ScAu2Al (Fm-3m) / HISS / density of states within about 0.2 eV of the Fermi energy: 0.349 states/eV per atom / mean Fermi velocity ⟨v$_F$⟩: 8.912 10⁵ m/s
V-Al compound V$_2$Al (No. 63), at p = 6 GPa / r²SCAN+D3(BJ)-ATM / density of states within about 0.2 eV of the Fermi energy: 0.791 states/eV per atom
Mg-Zr-Rh compound Mg$_3$ZrRh$_4$ (No. 123) / r²SCAN+rVV10 / density of states within about 0.2 eV of the Fermi energy: 0.352 states/eV per atom
Ni2AuGa (P4/mmm), -1.2% biaxial strain in the (001) plane / r²SCAN+rVV10 / density of states within about 0.2 eV of the Fermi energy: 0.467 states/eV per atom / mean Fermi velocity ⟨v$_F$⟩: 2.071 10⁵ m/s / E(ε) − E(0): 2.360 meV atom⁻¹ / mean biaxial stress (tension positive): -2.411 GPa
hafnium tin zirconium nitride HfSn$_3$Zr$_4$N$_2$ (No. 69) / DFT (LDA) / density of states within about 0.2 eV of the Fermi energy: 0.716 states/eV per atom
TaAgCo4 (F-43m), on the lattice of TaRhCo4 / DFT-r2SCAN / density of states within about 0.2 eV of the Fermi energy: 1.039 states/eV per atom / spin polarisation near the Fermi level: -59.74 % / maximum spin magnetic moment on a single atom: 1.669 μ_B
Ba-La compound Ba$_3$La (No. 187) / HISS / density of states within about 0.2 eV of the Fermi energy: 1.405 states/eV per atom / mean Fermi velocity ⟨v$_F$⟩: 1.913 10⁵ m/s
anti-CdI2-type ditantalum carbide, +0.8% (11-20) biaxial strain / r²SCAN+SOC / density of states within about 0.2 eV of the Fermi energy: 0.195 states/eV per atom / E(ε) − E(0): 2.953 meV atom⁻¹ / mean biaxial stress (tension positive): 4.309 GPa
Mg-Ag-Al compound MgAg$_2$Al$_2$ (No. 12), (001) biaxial strain, ε$_∥$ = +3.6%, ε$_⊥$ = 0 / TASK / density of states within about 0.2 eV of the Fermi energy: 0.223 states/eV per atom
strontium ruthenium mercury oxide Sr$_2$RuHgO$_6$ (No. 12) / DFT-r2SCAN / density of states within about 0.2 eV of the Fermi energy: 0.385 states/eV per atom / spin polarisation near the Fermi level: 98.31 % / maximum spin magnetic moment on a single atom: 1.232 μ_B
Fe-Pt-Mn compound Fe$_3$PtMn$_2$ (No. 65), in the unit cell of Fe$_3$PtPd$_2$ / DFT-PBEsol (remark: doubtful) / density of states within about 0.2 eV of the Fermi energy: 1.496 states/eV per atom
Nb$_3$ZrCN$_3$ (No. 38) / rSCAN / density of states within about 0.2 eV of the Fermi energy: 0.284 states/eV per atom
hafnium nitride Hf$_3$N$_2$ (No. 160) / DFT-r2SCAN / density of states within about 0.2 eV of the Fermi energy: 0.530 states/eV per atom / Drude plasma energy ħω_p averaged over directions: 3.241 eV / unscreened plasma energy in the basal plane: 2.950 eV / c-axis unscreened plasma energy: 3.756 eV / (ρλ)_avg over directions: 17.65 10⁻¹⁶ Ω m² / basal-plane ρλ: 22.29 10⁻¹⁶ Ω m²
Pt-Cu compound Pt$_2$Cu (No. 139) / TM / density of states within about 0.2 eV of the Fermi energy: 1.214 states/eV per atom / mean Fermi velocity ⟨v$_F$⟩: 3.519 10⁵ m/s
lutetium zirconium nitride Lu$_3$Zr$_2$N$_4$ (No. 164), in the unit cell of Y$_3$Zr$_2$N$_4$ / DFT-HSE06 / density of states within about 0.2 eV of the Fermi energy: 0.329 states/eV per atom
Fe$_5$SiAs (No. 123), -3% (001) biaxial strain / LDA (VWN) / density of states within about 0.2 eV of the Fermi energy: 1.218 states/eV per atom / spin polarisation near the Fermi level: -61.11 % / maximum spin magnetic moment on a single atom: 1.948 μ_B
V3Pd4 (P6/mmm) / DFT-HSE06 / density of states within about 0.2 eV of the Fermi energy: 0.680 states/eV per atom
scandium sulfide Sc$_2$S (No. 164) / rMS-RPBEl / density of states within about 0.2 eV of the Fermi energy: 1.044 states/eV per atom / mean Fermi velocity ⟨v$_F$⟩: 2.354 10⁵ m/s
PtCoGe$_2$Si$_2$ (No. 166), in the unit cell of CoNiGe$_2$Si$_2$ / rev-vdW-DF2 / density of states within about 0.2 eV of the Fermi energy: 0.199 states/eV per atom
Ti-Pt-Pd-Zn compound TiPtPdZn (No. 119), in the unit cell of ScPtPdZn / DFT-PBEsol / density of states within about 0.2 eV of the Fermi energy: 0.680 states/eV per atom / mean Fermi velocity ⟨v$_F$⟩: 1.941 10⁵ m/s / Drude plasma energy ħω_p averaged over directions: 2.185 eV / unscreened plasma energy in the basal plane: 2.251 eV / (ρλ)_avg over directions: 30.66 10⁻¹⁶ Ω m² / basal-plane ρλ: 29.12 10⁻¹⁶ Ω m²
TaSi2 (Fddd), +4.5% shear strain between [100] and [001] / SCAN / density of states within about 0.2 eV of the Fermi energy: 0.258 states/eV per atom
VGeAs (No. 107) / HSEsol / density of states within about 0.2 eV of the Fermi energy: 0.197 states/eV per atom / mean Fermi velocity ⟨v$_F$⟩: 3.320 10⁵ m/s
Tl4SbBi3 (P-43m), on the lattice of In4SbBi3 / AM05 / density of states within about 0.2 eV of the Fermi energy: 0.152 states/eV per atom
Ta-Ir compound Ta$_3$Ir$_5$ (No. 38), at p = 12 GPa / DFT-PBEsol / density of states within about 0.2 eV of the Fermi energy: 0.539 states/eV per atom